Simulation summary

Task: estimate the GFN1-xTB (tight binding) result for ordered Ge₀.₀₆₂₅Si₀.₉₃₇₅ (space group P3m1, no. 156) (+3.6% shear, axes [0001] and [112̄0]) (remark: doubtful: the gap is so narrow that the bands may be inverted).
Answer: reciprocal of the direction-averaged inverse hole effective mass 0.354 m0

Q: What does r2SCAN+D3(BJ) give for 1T-HfS₂ (space group P3̄m1, no. 164)?
A: The reciprocal of the direction-averaged inverse hole effective mass is 0.780 m0.